Simulation summary

Q: What does RPBE give for GaAl₂TiO₆ (R3) (remark: doubtful: it includes the strain energy of another functional's geometry)?
A: The energy of mixing from TiAl3O6 and TiGa3O6 in the R3 structure is 11.06 meV/atom.